Calculated properties

Task: estimate the a fit to the RPA's screening (on r²SCAN's bands) result for In₂Se₃ [R3m, rhombohedral].
Answer: inverse range of the screening 1.19 Å⁻¹

Task: estimate the r2SCAN result for BaO₂H₂(O₂) [C2/c, monoclinic].
Answer: density 4.36 g/cm³, energy above competing phases 214 meV/atom and cohesive energy 3.76 eV/atom
Measurements on BaO2H2(O2) (phase not stated) find a density of 4.04 g/cm³ (monoclinic).

Task: estimate the r2SCAN result for Ir₃HgB₂ [P6/mmm, hexagonal].
Answer: shear modulus 91 GPa and Young's modulus 243 GPa

Q: What does r2SCAN give for Cu(OH)F [P2₁/c, monoclinic]?
A: The density is 4.58 g/cm³, the energy above competing phases is 17 meV/atom and the cohesive energy is 3.78 eV/atom.

Task: estimate the PBE result for Sc₅Si₃ [I4/mcm, tetragonal].
Answer: volume 20 Å³ per atom

Q: What does r²SCAN+U give for Li2Mn2(SO4)3 [I-4]?
A: The largest atomic moment is 4.11 μB, the magnetisation is 0.00 T and the lead of parallel spins over the best other order is -1 meV per magnetic atom.

Q: What does r²SCAN+rVV10 give for K₂CrS₂ [Ibam, orthorhombic]?
A: The density is 2.47 g/cm³ and the cohesive energy is 3.49 eV/atom.

Task: estimate the r²SCAN+rVV10 result for RbI₂Br [P2₁3, cubic].
Answer: volume 41 Å³ per atom

Q: What does r²SCAN, by a search for non-collinear orders give for CsFe(CO₃)₂ [R-3, rhombohedral]?
A: The net moment with spins free to turn is 0.00 μB per formula unit.

Q: What does r²SCAN+rVV10 give for GdMgPtPb [F-43m, cubic]?
A: The volume is 22 Å³ per atom.

Q: What does r2SCAN give for Ta₂OsB₂ [P4/mnc, tetragonal]?
A: The net magnetic moment is 0.0 μB per atom.

Q: What does r²SCAN+rVV10 give for Ba₃Sb₂ [R-3c, rhombohedral]?
A: The density is 4.25 g/cm³ and the cohesive energy is 3.64 eV/atom.